SnSiS [No. 129], at 6 GPa by PBEsol → lattice parameter along the a axis 3.461 Å, c-axis lattice parameter 9.173 Å, theoretical density 5.405 g/cm³, mean distance to the closest neighbouring atom 2.592 Å, mean distance d_avg of the 9 nearest atoms from the Sn site 2.874 Å